* gas-phase reaction NH3 + SiF(OSiH3)3 → HF + Si(NH2)(OSiH3)3, second reactant: a molecular model of a fluoride; surface modeled: silica: PBE0-D3(BJ)//ωB97X-D3(BJ) (remark: not checked against measurements) enthalpy barrier at 298 K with respect to the free reactants on the singlet potential energy surface 84.6 kJ/mol
* monoclinic As2Se3 in P21/c, interstitial C: DD-RSH-CAM (remark: a lower state may be missing; a further charge may be stable; this method missed its lab check) most positive stable charge 2 e, lowest charge state that is stable -2 e
* β-gallium(III) oxide in C2/m, No. 12, F interstitial migration, path: the lowest for long-range travel along one line, charge -1: r²SCAN (remark: not checked against measurements) lowest principal component of the activation elastic dipole tensor, transition state minus the orientation average of the ground state (positive if the crystal expands) -7.8 eV, middle principal value of the elastic dipole difference between the transition state and the orientational average of the ground state, positive for expansion -0.4 eV, max. principal value of the migration dipole tensor, transition state minus orientational average of the ground state (> 0 for expansion) 3.3 eV
* fluorinated ZrO2(-111) (monoclinic, rearranged, with F) + 3.0 adsorbed HF per nm², simulation cell with a 1.33 nm² cross-section parallel to the surface: HSE06//r²SCAN+rVV10 (remark: a rebuilt layer, which a real surface needn't reach) valence-band maximum (VBM) of the upper half-slab on the absolute vacuum scale -10.25 eV, lowest unoccupied eigenvalue of the upper half of the slab, aligned to the vacuum level -3.98 eV
* tetragonal tungsten disilicide in I4/mmm, No. 139: r²SCAN+SOC (remark: not checked against measurements) aa component of the squared intraband plasma frequency, (ħω_p,aa)² 6.55 eV², (ħω_p,c)² 8.02 eV²
* hydrolytic cleavage of the silicon–oxygen bond of the SiO2 model compound Si(OH)3-OSiH3 by H3O⁺ in aqueous acid, associative attack at 1 molar etchant, with 2 more water molecules included explicitly: ωB97M-V/SMD//B3LYP-D4 (remark: this method missed its lab check; probably too high, as the hydronium must stay beside the bond) electronic complexation energy (reactant complex minus separated reactants) -34.8 kJ/mol, E_elec rel. to isolated reactants (TS1, Si-O formation/H transfer) 23.1 kJ/mol, electronic energy of the intermediate (IM, adduct) relative to the separated-reactant asymptote 12.7 kJ/mol, electronic energy of TS2 (Si-O bond cleavage and H transfer) relative to the separated reactants 25.1 kJ/mol, electronic energy of the exit-channel complex relative to the separated-reactant asymptote -15.3 kJ/mol
* addition MoO2F2(g) + SiH4(g) → Mo(SiH3O)(OH)F2(g): r²SCAN-D4//ωB97X-D3(BJ) (remark: not checked against measurements) 298 K reaction enthalpy 12.0 kJ/mol
* rutile TiO2 with 1 Sr for Ti and 2 F for O in 16 formula units, lowest arrangement found, stress-free, space group P1, the ideal rutile cell's axes a ≤ b: PBEsol (remark: the same calculation in r2SCAN+rVV10 missed its lab check; the rutile cell can't hold a distortion that may lower it; the cell is polar, so this may be a frozen ferroelectric's response; undoped rutile TiO2 comes out much too soft) soft-mode frequency (E ∥ a) 84 1/cm, soft-mode frequency (E ∥ b) 84 1/cm, soft TO mode frequency for E ∥ c 68 1/cm, fraction of the a-axis ionic permittivity due to the soft mode 0.44, b-axis soft-mode contribution normalized to the b-axis ionic dielectric constant 0.27, soft-mode fraction of the ionic dielectric tensor component ε_ion,cc 0.59
* gas-phase reaction TaO(NEtMe)3 → TaO(NEtMe)2 + NEtMe: a collision-limit estimate on ωB97M-V//PBE0-D3(BJ) (remark: not checked against measurements) upper limit of log10 k∞ (k∞ in s⁻¹) at 200 °C -21.2, upper limit of log10 k∞ (k∞ in s⁻¹) at 300 °C -13.9, upper limit of log10 k∞ (k∞ in s⁻¹) at 400 °C -8.7
* carbon-doped oxide (SiCOH) with two CH3 for every three Si (amorphous Si27C18O45H54 model), one H2 molecule, at rest in the lowest-energy site of one cell, centered 3.07 Å from the nearest atom of the pristine glass, shortest contact H–O 2.88 Å: r²SCAN+rVV10 (remark: the glass is a bond-switching model) ω_harm of the guest (highest mode, fixed host) 4360 1/cm, 2nd highest harmonic frequency of the guest (host atoms fixed) 210 1/cm, 3rd highest harmonic vibrational wavenumber of the guest in the rigid glass 150 1/cm, 4th highest harmonic normal-mode frequency of the gas species with the glass network fixed 140 1/cm
* tetragonal LaCoGe3 in I4mm, No. 107, structure optimized with r2SCAN: PBEsol + Boltzmann transport with a constant relaxation time (remark: the same calculation in r2SCAN missed its lab check on Hall coefficients for a constant mean free path) low-field ordinary Hall constant at 295 K for a field applied along the a direction (positive if hole-like) 2.88 ×10⁻¹⁰ m³/C, low-field ordinary Hall coeff. (295 K, B ∥ c, n-type negative) 3.56 ×10⁻¹⁰ m³/C, direction-averaged initial slope dρ_H/dB of the ordinary Hall resistivity at 295 K (negative if electron-like) 3.10 ×10⁻¹⁰ m³/C
* cubic SrPb3 in Pm-3m, No. 221, structure optimized with r2SCAN: HSE06 + Boltzmann transport with a constant relaxation time (remark: the same calculation in r2SCAN missed its lab check on Hall coefficients for a constant mean free path; the lattice has imaginary phonons at 295 K in one or more functionals) ordinary Hall effect (OHE) coefficient at 295 K (weak field, negative for electrons) -9.68 ×10⁻¹⁰ m³/C
* gaseous MoO2Cl(NMe2)⁻, doublet, anion of: chloro(dimethylamido)dioxomolybdenum: ωB97X-D3(BJ) distance from central Mo to ligand O 1.715 Å, Mo-Cl internuclear distance 2.384 Å, Mo-N internuclear distance 1.989 Å, angle between the Mo–Cl and Mo–N bonds 96 degrees, angle between the Mo–Cl and Mo–O bonds 113 degrees, smallest nitrogen–molybdenum–oxygen angle 108 degrees
* clean RuAl(110), Cl atom (bonded to Si) of intact adsorbed SiMeCl3, surface coverage 1.00 nm⁻²: r²SCAN ΔSCF on r²SCAN+rVV10 geometries (remark: its lab check passed, but had no case like this; at best metastable, as a reacted form is lower; the hole is probably overscreened in this small cell; a charge-transfer final state, so the main line may lie higher) Cl 2p3/2 binding energy (referenced to the Fermi level, calibrated to one measured line) 200.81 eV
* cubic rhodium metal (Rh) in Fm-3m, No. 225, randomly distributed Al_Rh substitutional defects, 12.0 defects per 100 lattice sites: r²SCAN on PBEsol geometries rough proportion of the projected density of states (PDOS) at the Fermi energy due to rhodium 100 %, rough proportion of the projected density of states (PDOS) at the Fermi energy due to aluminum 0.0 %
* Al(acetylacetonato)(CH3) on a (321)-oriented Mo substrate, acac: acetylacetonate: rev-vdW-DF2 shortest Al–Mo bond length between adsorbate and surface 2.71 Å, shortest C–Mo bond length between adsorbate and surface 2.31 Å, shortest O–Mo bond length between adsorbate and surface 2.14 Å, d_Al–C of the adsorbed species 2.01 Å, largest C-C bond length inside the adsorbate 1.52 Å, max. Al-O bond length (adsorbate) 1.88 Å
* monoclinic hafnia, C–Si defect pair (CO–SiHf), charge +1, spin 1/2, on the O site with 4 Hf at a mean 2.20 Å, about C1 symmetry, nucleus: Si with 3 O at 1.64 to 1.67 Å and 1 C at 1.85 Å, part of the defect, 1.85 Å from the atom with the most spin: HSE06 (remark: this charge is never the stable one; the isotropic part lacks core polarization) smallest-magnitude principal value of the ²⁹Si hyperfine tensor 35.5 MHz, ²⁹Si A-tensor principal component of second-largest magnitude 44.3 MHz, largest-magnitude principal value of the ²⁹Si hyperfine tensor 46.6 MHz
* a-SiO2 functionalized with OH at 4.1 groups/nm², C atom (in C3H10N, which has no bond to the surface; bonded to 2 H, N and C) of reacted HNEtMe (turned into C3H10N (with H from the slab, with no bond to the surface)), surface coverage 0.69 nm⁻²: r²SCAN on r²SCAN+rVV10 geometries (remark: one small patch, and a learned potential made the glass; the surface is metastable, as it has a lower form; other products may be lower) C Bader charge (ground state) 0.35 e, final-state Bader charge of C, including the core-hole charge -0.78 e, Bader electrons gained by the adsorbate upon core-hole creation (overestimates the charge transfer) 0.08
* low-density a-InGaZnO4 (ρ = 5.24 g/cm³), In atom (with a share of the trapped electrons; neighbours O at 2.11, 2.15 and 2.17 Å; nearest metal Ga at 2.61 Å; 3.44 Å from the defect) at an O vacancy holding one H (charge -1; as H on metal; the missing O was bonded to 2 Ga and 1 Zn; nearest metals Ga at 1.7 Å, Ga at 1.8 Å, Zn at 3.1 Å, Zn at 3.3 Å and In at 3.4 Å): LAK ΔSCF on r²SCAN geometries (remark: not checked against measurements; a learned potential made the glass; metals trap two of the electrons, and in HSE06 such forms are almost never as stable as charge +1; without the cell's charged background, about 0.2 eV higher per unit of positive charge) EB(In 3d) − ⟨EB(In 3d, defect-free film)⟩ -0.03 eV
* gaseous TaCl4(NSi2H6), NSi2H6: disilylamido: PBE0-D3(BJ) shortest center-to-ligand Ta-Cl distance 2.292 Å, longest Ta-Cl bond length, centre to ligand 2.336 Å, Ta-N bond distance, center to ligand 1.910 Å, intrinsic atomic orbital partial charge on the central tantalum 1.38 e, q_Bader(Ta), central atom 2.64 e
* amorphous 2:3:1 indium-gallium-zinc oxide, O atom (bonded to 2 In, 1 Ga and 1 Zn; to 1 In, 1 Ga and 1 Zn without the defect; 3.42 Å from the defect) at an O vacancy holding one H (charge -1; as H on metal; the missing O was bonded to 1 In, 2 Ga and 1 Zn; nearest metals Zn at 1.5 Å, Ga at 1.8 Å, Ga at 2.1 Å, Zn at 2.6 Å and In at 3.6 Å): r²SCAN (remark: not checked against measurements; a learned potential made the glass; metals trap two of the electrons, and in HSE06 such forms are almost never as stable as charge +1; without the cell's charged background, about 0.2 eV higher per unit of positive charge; with the core hole its sign may differ) initial-state ΔBE(O 1s) vs. the O mean in the defect-free film 0.12 eV, initial-state ΔBE(O 1s) vs. the same atom without the defect 0.13 eV
* orthorhombic LuIrGe in Pnma, No. 62, at the r2SCAN equilibrium geometry, lattice constants ordered b < a < c: LAK + Boltzmann transport with a constant mean free path (remark: not checked against measurements) orbital magnetoresistance with the field perpendicular to the current (three-axis average, field × mean free path = 100 T nm) 0.87 %, orbital magnetoresistance with the field perpendicular to the current (three-axis average, field × mean free path = 1000 T nm) 33 %, relative resistivity change from orbital motion in a longitudinal magnetic field, averaged over three axes at Bℓ = 100 T nm 0.47 %, relative resistivity change from orbital motion in a longitudinal magnetic field, averaged over three axes at Bℓ = 1000 T nm 12 %
* SiI* → I* + Si* on Si-terminated IrSi(011) (b < a < c setting): r²SCAN+rVV10//rev-vdW-DF2 (remark: the same calculation in rev-vdW-DF2 missed its lab check; an adsorbate has partly split) activation energy (Ea) relative to the adsorbed reactant state 0.06 eV
* a-InGaO (In:Ga = 1:2), Ga atom (bonded to 5 O; 3.64 Å from the defect) at an O vacancy holding one H (charge -1; as H on metal; the missing O was bonded to 1 In and 3 Ga; nearest metals In at 2.0 Å, Ga at 2.1 Å, Ga at 2.2 Å, Ga at 2.4 Å and Ga at 3.2 Å): r²SCAN (remark: not checked against measurements; a learned potential made the glass; metals trap two of the electrons, and in HSE06 such forms are almost never as stable as charge +1; without the cell's charged background, about 0.2 eV higher per unit of positive charge; with the core hole its sign may differ) initial-state ΔBE(Ga 1s) vs. the Ga mean in the defect-free film -0.32 eV, initial-state ΔBE(Ga 1s) vs. the same atom without the defect -0.21 eV
* orthorhombic tungsten phosphide, at the r2SCAN equilibrium geometry, lattice constants ordered b < a < c: r²SCAN+SOC + Boltzmann transport with a constant mean free path (remark: not checked against measurements) orbital magnetoresistance with the field perpendicular to the current (three-axis average, field × mean free path = 100 T nm) 0.95 %, orbital magnetoresistance with the field perpendicular to the current (three-axis average, field × mean free path = 1000 T nm) 29 %, relative resistivity change from orbital motion in a longitudinal magnetic field, averaged over three axes at Bℓ = 100 T nm 0.46 %, relative resistivity change from orbital motion in a longitudinal magnetic field, averaged over three axes at Bℓ = 1000 T nm 10 %
* 4H-silicon carbide in P63mc, No. 186, interstitial Ta (Ta(i)), charge-state-specific ground-state geometry: r²SCAN (remark: not checked against measurements) lowest principal value of the defect elastic dipole, q = +1, Fermi energy at the valence-band maximum (expansion positive) 24.9 eV, intermediate principal component of the defect elastic dipole in charge state +1, Fermi energy at the valence-band maximum, positive for a defect that expands the host 25.5 eV, maximum eigenvalue of the elastic dipole tensor Pij for q = +1 and EF = E_VBM (positive = expansive) 30.0 eV
* pseudomorphic Ir on Nb(110): RPBE (remark: the same calculation in r2SCAN+rVV10 missed its lab check on wetting) energy per atom to add ML 1, referenced to strain-free bulk metal (negative if wetting) -0.36 eV, layer 2 addition energy per atom, relative to the equilibrium bulk metal 0.72 eV, layer 3 addition energy per atom, relative to the equilibrium bulk metal 0.32 eV, γ(1 ML/substrate) − γ(bare substrate), with μ_metal = E_bulk -0.74 J/m², Eb per atom at 1 ML vs. free atoms (positive = bound) 6.89 eV, energy cost per atom of placing the first monolayer in the second layer, with the substrate's top layer above it 0.02 eV
* the gas-phase dissociative ionization e⁻ + ReO3(NH2) → ReO3 + NH2⁺ + 2 e⁻: r²SCAN-D4//ωB97X-D3(BJ) (remark: not checked against measurements) thermochemical threshold Eth(0 K) 15.12 eV
* gallium arsenide (GaAs), substitutional Nb impurity at the Ga site (NbGa), 1×10^20 uncharged defects per cm³, each with 2 unpaired electrons: r²SCAN + T-matrix and Boltzmann transport (remark: this method missed its lab check; leaves out scattering by the defect's spin or reorientation) mean phonon-defect scattering rate τ⁻¹ at 0.5 THz from the mass perturbation VM alone 0.0012 ns⁻¹, mean phonon-defect scattering rate τ⁻¹ at 1 THz from the mass perturbation VM alone 0.026 ns⁻¹, mean phonon-defect scattering rate τ⁻¹ at 1.5 THz from the mass perturbation VM alone 0.24 ns⁻¹, mean phonon-defect scattering rate τ⁻¹ at 2 THz from the mass perturbation VM alone 2.3 ns⁻¹, mean phonon-defect scattering rate τ⁻¹ at 3 THz from the mass perturbation VM alone 3.4 ns⁻¹, mean phonon-defect scattering rate τ⁻¹ at 4 THz from the mass perturbation VM alone 0.63 ns⁻¹
* Σ59 (553)[1-10] symmetrical tilt grain boundary in face-centered cubic silver: PBEsol (remark: not checked against measurements) separation energy 1.66 J/m²
* Pb2ZrTiO6 in R3m, Ru on Ti's site, in the growth that favours it most, with chemical potentials relative to the elements of 0 eV for Ru and -6.58 eV for Ti: r²SCAN with HSE06 band edges (remark: not checked against measurements) formation energy at the VBM for charge state -2 5.50 eV, formation energy at the VBM for charge state -3 10.11 eV, formation energy at the VBM for charge state -4 13.32 eV, midgap formation energy 0.46 eV
* gaseous FeCpH(CO)2, name: dicarbonyl(cyclopentadienyl)hydridoiron: r²SCAN-D4//ωB97X-D3(BJ) (remark: not checked against measurements) first vertical ionization energy 8.01 eV, adiabatic ionisation energy 7.69 eV, anion VDE 0.84 eV